[HSE] FeAl15Sb12As4 (R3m): computed band gap Eg = 0.90 eV
[r²SCAN] CdZr4N3 (P63/mmc): mass density = 7.32 g/cc, E_hull (compound itself excluded from the hull) = 10 meV/atom, atomisation energy per atom = 6.28 eV/atom, density of states at the Fermi level = 0.44 per eV per atom
[r²SCAN] CoTa2O6 (P42/mnm), (103) surface: γ_surf = 1.34 J/m^2
[r2SCAN+rVV10] (011) KSb₂Se₄ surface (P-1): γ_surf = 0.26 J/m^2
[the study of doping limits (r2SCAN+rVV10, against HSE06's band edges)] PbBi₂S₄ (R-3m): n-type Fermi-level limit below EC = 0.13 eV, p-type pinning level E_pin − E_VBM = 0.55 eV
[r²SCAN] tetragonal La₂CoO₄ (I4/mmm): shear modulus of elasticity = 71 GPa, elastic modulus (E) = 185 GPa
[r²SCAN] CaGa2Te4 (Cccm): mass density = 5.13 g/cc, E_hull (compound itself excluded from the hull) = 28 meV/atom, atomisation energy per atom = 3.22 eV/atom
[r²SCAN] NaGeTaO₅ (C2/c): mass density = 5.76 g/cc, E_hull (compound itself excluded from the hull) = -4 meV/atom, atomisation energy per atom = 5.86 eV/atom
[r²SCAN] potassium strontium orthovanadate (KSrVO₄) (P2₁2₁2₁), (001) face: γ_surf = 0.68 J/m^2
[r²SCAN] (211) V₆CoSi surface (Pm-3): vacuum work function = 3.92 eV
[r2SCAN+rVV10] SbAsTeSe2 (R3m): V/N = 26.8 Å³ per atom
[r²SCAN] Cu₃SiSe₄ (I-42m): shear modulus of elasticity = 26 GPa, elastic modulus (E) = 71 GPa
[r²SCAN] CeAg₂In (Fm-3m) (remark: the magnetic order is undecided): magnetic moment per atom = 0.00 μ_B/atom
[RPBE] Sc₃Sb₂Se (Immm) (remark: +0.18 eV on another face): adsorption energy of atomic nitrogen at the GGA-RPBE level = 0.38 eV
[r²SCAN] Li2CeP2 (P-3m1): mass density = 3.61 g/cc, E_hull (compound itself excluded from the hull) = 10 meV/atom, atomisation energy per atom = 3.93 eV/atom [measured: density = 3.45 g/cm³ (hexagonal, X-ray density, X-ray diffraction)]
[HSE] orthorhombic barium silicide: magnetic moment per atom = 0.00 μ_B/atom
[r2SCAN+U] Bi7Cu16MnO32 (C2): mass density = 7.90 g/cc, E_hull (compound itself excluded from the hull) = 54 meV/atom
[r²SCAN] (110) Ta₄CoBe surface (P4/mcc), nonmagnetic calculation: γ_surf = 2.93 J/m^2
[r2SCAN+rVV10] BaAg3Zn2 (P6/mmm), (11-20) surface: γ_surf = 1.02 J/m^2
[r²SCAN] Zr3Ni4Si4 (Immm): bulk modulus B = 181 GPa
[r2SCAN+rVV10] RaInAlSe₄ (P4/nbm): magnetic moment per atom = 0.00 μ_B/atom
[the study of adsorption in HSE06 (starting from r2SCAN+rVV10's structures)] (010) HgZn₂Te₃ surface (Cc): energy of oxygen adsorption with the Heyd–Scuseria–Ernzerhof (HSE06) functional = 2.02 eV, energy of sulfur adsorption with the Heyd–Scuseria–Ernzerhof (HSE06) functional = 0.65 eV, HSE06 adsorption energy difference ΔE_O* − ΔE_S* = 1.37 eV
[RPBE] (001) La₂Cu₇Ga₃ surface (P2/m): adsorption energy of atomic oxygen at the GGA-RPBE level = -1.88 eV
[r2SCAN+rVV10] KIn4 (I4/mmm): formation energy = -0.24 eV/atom